Relaxed structures from a DFT study of the aqueous cleavage of the Si-O bond of Si(OSiH3)(CH3)2-OSiH3 (a cluster model of a low-k organosilicate) by acid hydrolysis with H3O⁺; 3 further explicit waters

They can include metastable forms and fragments. Learned potentials proposed many of the starting structures.

An intermediate (2 C, 21 H, 6 O and 3 Si atoms, charge +1, singlet), relaxed in B3LYP-D4 in a continuum of water:
32
pbc="F F F"
C -1.199 0.246 1.554
Si -0.087 0.05 0.078
C 0.467 1.501 -0.945
O 1.521 0.361 1.305
Si 2.714 -0.776 1.636
O 0.659 -1.408 -0.193
Si 0.318 -2.999 -0.442
O -3.683 0.993 -1.092
O 1.648 2.676 2.477
O -0.775 -0.81 -3.57
O -1.501 -0.469 -1.072
H -1.063 -0.615 2.228
H -2.263 0.306 1.283
H -0.929 1.151 2.12
H 0.773 2.34 -0.302
H -0.322 1.85 -1.627
H 1.342 1.21 -1.549
H 3.61 -0.129 2.623
H 2.113 -1.989 2.228
H 3.472 -1.105 0.411
H -0.084 -3.231 -1.85
H -0.772 -3.444 0.46
H 1.551 -3.766 -0.15
H -1.241 -0.606 -2.037
H -4.001 1.147 -0.187
H -3.519 1.881 -1.45
H 1.566 1.263 1.765
H 0.866 2.821 3.035
H -0.424 -1.707 -3.696
H -0.033 -0.222 -3.786
H -2.332 0.102 -1.068
H 1.609 3.381 1.811

The products' complex (2 C, 21 H, 6 O and 3 Si atoms, charge +1, singlet), relaxed in B3LYP-D4 in a continuum of water:
32
pbc="F F F"
C -1.938 0.674 0.541
Si -0.16 0.204 0.545
C 0.266 -1.557 0.872
O 0.602 0.771 -0.786
Si 2.002 1.235 -1.519
O -1.648 -1.242 -2.492
Si -0.257 -1.614 -3.295
O -2.674 -2.942 -0.655
O 2.944 0.812 2.505
O 0.521 1.07 1.879
O -0.281 3.346 2.586
H -2.055 1.765 0.445
H -2.453 0.194 -0.304
H -2.423 0.349 1.475
H -0.218 -1.905 1.798
H -0.069 -2.197 0.042
H 1.356 -1.678 0.98
H 1.66 2.13 -2.647
H 2.857 1.955 -0.543
H 2.726 0.045 -2.022
H 0.244 -0.356 -3.894
H -0.503 -2.6 -4.382
H 0.769 -2.178 -2.382
H -3.642 -2.985 -0.693
H -2.02 -1.875 -1.826
H -2.477 -2.625 0.241
H 3.503 1.083 1.757
H 3.183 -0.114 2.678
H 0.178 2.016 2.16
H 1.524 0.95 2.148
H -1.179 3.309 2.955
H -0.342 3.959 1.833
